Calculated properties

| formula | symmetry | system | method | remark | result |
|---|---|---|---|---|---|
| monoclinic HfS₃ | P2₁/m | point defect Co_Hf, site fraction 1/8 | PBEsol+SOC | doubtful: the moment doesn't fit the electron count, so bands are partly filled on this k-mesh | net spin magnetic moment per cell 0.877 Bohr magnetons; highest spin moment of any atom 0.528 Bohr magnetons; magnitude of the largest atomic orbital magnetic moment 0.051 Bohr magnetons |
| perovskite YTiO3 | Pnma | Sc substituting for Y, 1 in 8 | HLE17 | - | net spin magnetic moment per cell 8 Bohr magnetons; highest spin moment of any atom 0.913 Bohr magnetons |
| cubic Cs₂NaScH₆ | Fm3̄m | point defect V_H⁰, 40 atoms/cell | r²SCAN | - | net spin magnetic moment per cell 1 Bohr magnetons; highest spin moment of any atom 0.167 Bohr magnetons |
| Sn2TiO4 | P42/mbc | W substituting for Ti, 1 in 4 | optB88-vdW | doubtful | net spin magnetic moment per cell 0.000 Bohr magnetons |
| Li3BrI2 | Imm2 | Se substituting for I, 1 in 18 | optB88-vdW | - | net spin magnetic moment per cell 1 Bohr magnetons; highest spin moment of any atom 0.708 Bohr magnetons |
| rhombohedral Al₅P₂As₂Sb | R3m | point defect C_P (site 1 of 2), site fraction 1/8 | vdW-DF | doubtful: the moment doesn't fit the electron count, so bands are partly filled on this k-mesh | net spin magnetic moment per cell 0.556 Bohr magnetons; highest spin moment of any atom 0.096 Bohr magnetons |
| monoclinic Cd₃ZnTe₄ | Pm | point defect V_Cd⁰ (site 1 of 3), 32 atoms/cell | PBEsol+D3 | doubtful: the moment doesn't fit the electron count, so bands are partly filled on this k-mesh | net spin magnetic moment per cell 0.794 Bohr magnetons; highest spin moment of any atom 0.190 Bohr magnetons |
| cubic HgCr₂O₄ | Fd3̄m | point defect In_Hg, site fraction 1/4 | r²SCAN | doubtful: the moment doesn't fit the electron count, so bands are partly filled on this k-mesh | net spin magnetic moment per cell 24.3 Bohr magnetons; highest spin moment of any atom 2.950 Bohr magnetons |
| tetragonal Mg₃BN₃ | P4/mmm | point defect Cd_B, site fraction 1/4 | r²SCAN | doubtful | net spin magnetic moment per cell 1 Bohr magnetons; highest spin moment of any atom 0.246 Bohr magnetons |
| triclinic AlPS₃Se | P1 | point defect As_S (site 2 of 3), site fraction 1/18 | r²SCAN | - | net spin magnetic moment per cell 1 Bohr magnetons; highest spin moment of any atom 0.374 Bohr magnetons |
| monoclinic SnSi₂N₄ | Cc | point defect V_Sn⁰, 28 atoms/cell | PBEsol | - | net spin magnetic moment per cell 4.001 Bohr magnetons; highest spin moment of any atom 0.547 Bohr magnetons |
| cubic CsB₃H₃ | Fm3̄m | point defect V_Cs⁰, 28 atoms/cell | PBEsol | - | net spin magnetic moment per cell 1 Bohr magnetons; highest spin moment of any atom 0.084 Bohr magnetons |
| chalcopyrite CdSiAs₂ | I4̄2d | point defect Sc_Cd, site fraction 1/8 | r²SCAN | doubtful: the moment doesn't fit the electron count, so bands are partly filled on this k-mesh | net spin magnetic moment per cell 0.864 Bohr magnetons; highest spin moment of any atom 0.385 Bohr magnetons |
| tetragonal CsCdCl₂Br | P4/mmm | point defect V_Cs⁰, 40 atoms/cell | PBEsol | doubtful: the moment doesn't fit the electron count, so bands are partly filled on this k-mesh | net spin magnetic moment per cell 0.674 Bohr magnetons; highest spin moment of any atom 0.042 Bohr magnetons |
| cubic SiN₂ | Pa3̄ | point defect Ru_Si, site fraction 1/16 | mBEEF | - | net spin magnetic moment per cell 1.999 Bohr magnetons; highest spin moment of any atom 1.427 Bohr magnetons |
| monoclinic In₄Al₃P₃As₄ | Cm | point defect Hg_Al (site 2 of 3), site fraction 1/9 | GAM | doubtful: the moment doesn't fit the electron count, so bands are partly filled on this k-mesh | net spin magnetic moment per cell 0.502 Bohr magnetons; highest spin moment of any atom 0.067 Bohr magnetons |